First-principles data

When YSc$_{2}$GaN$_{4}$ [I$\bar{4}$m2, no. 119] is calculated with PBEsol, the CBM effective mass is 0.25 m_e.

We ran PET-OMAD-S (machine-learned potential) on TaSi$_{3}$C$_{2}$Ge$_{2}$ [P3m1, no. 156] (remark: doubtful: it includes the strain energy of another functional's geometry) and found that its formation energy from the elements is 0.2 eV atom⁻¹.

We ran PBEsol on YGaAlN$_{3}$ [Cm, no. 8] (uniaxial [001] strain of -0.75%) and found that its calculated minimum direct band gap is 2.385 eV.

We ran PBE on GaAl$_{6}$As$_{7}$ [R3m, no. 160] (sheared by +2.25% between the [0001] and [1$\bar{1}$00] axes) and found that its harmonic mean of the directional hole effective masses is 0.209 m_e, its strain energy per atom is 1.335 meV/atom and its shear stress τ is 0.812 GPa.

We ran r²SCAN on ThNi$_{2}$Ge$_{2}$ [I4/mmm, no. 139] (ε$_{biax}$ = +1.5% in the (001) plane, all other strains zero) and found that its average nearest-neighbor distance ⟨d$_{NN}$⟩ is 2.554 Å, its shortest Th–neighbor distance in the first coordination shell is 3.210 Å and its longest Th bond length in the first coordination shell is 3.532 Å.

We ran PBEsol on MgAl [P4/mmm] (remark: without LO-TO splitting) and found that its maximum zone-center phonon frequency (no LO-TO splitting) is 281 cm^-1.

When SnSiO4 [P2] is calculated with PBEsol, the a is 5.747 Å, the b-axis lattice constant is 5.249 Å, the c is 8.390 Å, the density is 4.191 g/cm^3, the average nearest-neighbor distance ⟨d$_{NN}$⟩ is 1.719 Å and the lattice angle β of the conventional cell is 98.06 degrees.

When Ir$_{2}$TlSn$_{2}$ [P$\bar{3}$m1, no. 164] is calculated with PBEsol, the formation energy from the elements is 0.0 eV atom⁻¹.